When the calcium iridium germanide Ca₄IrGe [C2/c] is calculated with DFT-r2SCAN, the net μ_spin (SOC) is 0.31 μB per formula unit.